Computed values

CuB2C8N8, sheet
functional: LDA
ionization potential: 9.14 eV

BiCa<sub>4</sub>ITe<sub>2</sub> (I4/mmm, no. 139), (100) surface plane, 12.7 Å thick film
functional: LDA
ionization potential: 4.50 eV

K2TlBr3 (Immm), (001) surface, 20.9 Å film
functional: HSE12
ionization potential: 5.77 eV

BaThSb2 (R-3m), (11-20) surface, 9.2 Å film
functional: r2SCAN+SOC
ionization potential: 3.73 eV

Cd<sub>3</sub>S<sub>2</sub>Te (P3m1, no. 156), (11-20) surface plane, 4.3 Å thick film
functional: r²SCAN
ionization potential: 5.99 eV

BeHSbSr (P3m1, no. 156), (11-20) surface plane, 4.2 Å thick film
functional: HISS+SOC
ionization potential: 4.68 eV

Hf<sub>4</sub>SSe<sub>6</sub>Te (Cm, no. 8), two-dimensional crystal, number of layers: 2
functional: vdW-DF2
ionization potential: 5.50 eV

BaCaO2 (Pnma), (010) surface, 7.3 Å film
functional: r2SCAN+rVV10
ionization potential: 2.94 eV